DFT results

At the PET-MAD (a learned potential) level, the Si(110)/SiO2 interface (model A, ε = -0.1%) with Si hopping via O-Si⁴⁺-O around site 8 (θ(Si-O-Si) = 129°, 153°) shows a formation energy relative to the atom in crystalline Si of 3.81 eV and an energy change in the hop of -0.309 eV.